unsupported 8-cation-layer ZrO2 (112) slab cleaved from the tetragonal P42/nmc phase, orientation given for a 3.6 × 3.6 × 5.2 Å bulk cell, each surface carrying 1 adsorbed HF per 37 Å² / one-shot HSE06 on r²SCAN+rVV10 orbitals and geometries (remark: not checked against measurements; the bare film is only metastable; it may have no barrier to the lower form; sensitive to the arrangement of H; only metastable) / IE shift vs. bare film (from bulk E_v, avg. of both faces): 1.50 eV